First-principles data

wurtzite-type Al₀.₇₅Sc₀.₂₅N with lanthanum substituted on 8.33% of the cation sites, (0001) film, εxx = εyy = +3%, single SQS cell (Al₃₂Sc₁₂La₄N₄₈), single ferroelectric domain by DFT (LDA) (remark: not checked against measurements) -> e33 3.57 C m⁻², e31 -0.75 C m⁻², e15 -0.28 C m⁻², effective piezoelectric stress coefficient e31,f of a clamped film -3.62 C m⁻²
wurtzite AlN with Zn on 8.33% of the cation sites and Si on 8.33% of the cation sites, (0001) film at -1% biaxial strain, one quasi-random Al40Zn4Si4N48 cell, single domain by DFT-PBEsol (remark: not checked against measurements) -> e33 1.29 C m⁻², e31 -0.68 C m⁻², e15 -0.41 C m⁻², effective piezoelectric stress coefficient e31,f of a clamped film -1.05 C m⁻²
polar orthorhombic (Pca21) ZrO2, (111) film at -1% biaxial strain, single domain, axis 1 the long one and 3 along the polarization as counted from fluorite by DFT (LDA) (remark: not checked against measurements) -> e33 -2.03 C m⁻², e31 -1.06 C m⁻², e32 -1.79 C m⁻², e15 -0.15 C m⁻², e24 0.77 C m⁻²
wurtzite-type Al₀.₇₅Sc₀.₂₅N with boron substituted on 8.33% of the cation sites, (0001) film, εxx = εyy = -1%, single SQS cell (Al₃₂Sc₁₂B₄N₄₈), single ferroelectric domain by DFT (LDA) (remark: not checked against measurements) -> e33 2.22 C m⁻², e31 -0.62 C m⁻², e15 -0.35 C m⁻², effective piezoelectric stress coefficient e31,f of a clamped film -1.76 C m⁻²
wurtzite AlN with Sc on 50% of the cation sites, (0001) film at -3% biaxial strain, one quasi-random Al24Sc24N48 cell, single domain by r²SCAN+rVV10 (remark: not checked against measurements) -> e33 2.39 C m⁻², e31 -0.79 C m⁻², e15 -0.31 C m⁻², effective piezoelectric stress coefficient e31,f of a clamped film -2.58 C m⁻²
polar o-ZrO₂ with 6.25% of the cations replaced by Y and 1.56% of the O sites left vacant as compensation, (001)-oriented film, ε = +3% (biaxial), one Zr₃₀Y₂O₆₃ special quasirandom structure, monodomain, x1 along the long cell axis, x3 along P referenced to fluorite by r²SCAN+rVV10 (remark: not checked against measurements) -> e33 -2.42 C m⁻², e31 -3.64 C m⁻², e32 -2.41 C m⁻², e15 -0.66 C m⁻², e24 0.39 C m⁻²
polar o-ZrO₂ with 3.12% of the cations replaced by Ca and 1.56% of the O sites left vacant as compensation, no applied stress, random alloy modelled by one Zr₃₁CaO₆₃ SQS, single-domain, axis convention: 1 the longest axis, 3 parallel to P on the fluorite-referenced branch by r²SCAN+rVV10 (remark: not checked against measurements) -> e33 -1.49 C m⁻², e31 -1.33 C m⁻², e32 -1.86 C m⁻², e15 -0.20 C m⁻², e24 0.69 C m⁻²
ZrO₂:(Sr,W) in the polar Pca2₁ phase, on 3.12% and 3.12% of cation sites respectively, no applied stress, random alloy modelled by one Zr₃₀SrWO₆₄ SQS, single-domain, axis convention: 1 the longest axis, 3 parallel to P on the fluorite-referenced branch by DFT-PBEsol (remark: not checked against measurements) -> e33 -1.71 C m⁻², e31 -2.06 C m⁻², e32 -1.84 C m⁻², e15 -0.29 C m⁻², e24 0.81 C m⁻²
polar orthorhombic (Pca21) HfO2 with Ca on 3.12% of the cation sites and compensating vacancies on 1.56% of the O sites, (001) film at 0% biaxial strain, one quasi-random Hf31CaO63 cell, single domain, axis 1 the long one and 3 along the polarization as counted from fluorite by r²SCAN+rVV10 (remark: not checked against measurements) -> e33 -1.30 C m⁻², e31 -1.35 C m⁻², e32 -1.43 C m⁻², e15 -0.20 C m⁻², e24 0.58 C m⁻²
wurtzite GaN with Ca on 16.7% of the cation sites and Ti on 16.7% of the cation sites, stress-free, one quasi-random Ga32Ca8Ti8N48 cell, single domain by r²SCAN+rVV10 (remark: not checked against measurements) -> e33 1.16 C m⁻², e31 -0.47 C m⁻², e15 -0.27 C m⁻², effective piezoelectric stress coefficient e31,f of a clamped film -1.00 C m⁻²
wurtzite GaN with Li on 8.33% of the cation sites and Nb on 8.33% of the cation sites, stress-free, one quasi-random Ga40Li4Nb4N48 cell, single domain by DFT-r2SCAN (remark: not checked against measurements) -> e33 0.74 C m⁻², e31 -0.41 C m⁻², e15 -0.20 C m⁻², effective piezoelectric stress coefficient e31,f of a clamped film -0.64 C m⁻²
wurtzite-type AlN with lanthanum substituted on 16.7% of the cation sites, (0001) film, εxx = εyy = 0%, single SQS cell (Al₄₀La₈N₄₈), single ferroelectric domain by DFT-PBEsol (remark: not checked against measurements) -> e33 1.32 C m⁻², e31 -0.64 C m⁻², e15 -0.59 C m⁻², effective piezoelectric stress coefficient e31,f of a clamped film -1.12 C m⁻²